DFT results

Formula, Case, Method, Remark, Result
a free-standing (211) film of 5 cation layers cut from antipolar orthorhombic (Pbca) Hf0.5Zr0.5O2, "indexed on a 10.0 × 5.2 × 5.1 Å cell, Hf and Zr in alternate planes, at -3% biaxial strain, bare", r²SCAN+rVV10, not checked against measurements; the k-mesh can miss a band edge, ionisation energy on the higher-vacuum-level side 7.32 eV; ionization potential (IP) at the face with the lower vacuum level 6.65 eV; higher-vacuum-level-side electron affinity 3.21 eV; EA (lower-vacuum-level face) 2.54 eV; theoretical energy gap (counting any surface states) 4.11 eV
a free-standing (110) film of 8 cation layers cut from tetragonal (P42/nmc) HfO2, "indexed on a 3.6 × 3.6 × 5.2 Å cell, in-plane lattice relaxed, with areas as cut, bare", HSE06 on r²SCAN+rVV10 geometries, this method missed its lab check; the k-mesh can miss a band edge, ionization energy from the bulk VBM at the surface with the higher vacuum level 9.15 eV; ionization energy from the bulk VBM at the surface with the lower vacuum level 9.06 eV